formula	system	functional	remark	ground-state intrinsic atomic orbital (IAO) charge on the oxygen atom [e]
SiO2/Si(001) (model 3)	added O atom (bonded to 1 H at 0.97 Å and 1 Si at 1.64 Å with an angle of 119°; 0.1 Å into the amorphous SiO2 from the interface) at a Si dangling bond (backed by three Si, a centre of the Pb family) with added OH (charge 0; 0.3 Å into the Si from the interface) in a stack	DFT-HSE06	one small model of the interface; includes a wider rearrangement of the stack; atoms move off their sites	-0.84
amorphous HfO2 on amorphous SiO2	O atom (bonded to 3 Hf at 1.97 to 2.09 Å; 3.8 Å from the defect's centre; 3.2 Å into the amorphous HfO2 from the interface) at an O vacancy (charge +1; spin moment 1 μB; 5.5 Å into the amorphous HfO2 from the interface) in a stack	DFT-HSE06	one small model of the interface	-0.68
a-ZrO2 on a-Al2O3	O atom (bonded to 2 Al at 1.69 to 1.73 Å with an angle of 153°; 5.3 Å into the amorphous Al2O3 from the interface) in a stack	DFT-HSE06	one small model of the interface	-0.94
amorphous Al2O3 on amorphous In3GaZn2O8	O atom (bonded to 3 Al at 1.74 to 1.79 Å; 2.3 Å from the defect's centre; 5.2 Å into the amorphous Al2O3 from the interface) at an O vacancy (charge 0; 4.2 Å into the amorphous Al2O3 from the interface) in a stack	DFT-HSE06	one small model of the interface	-0.90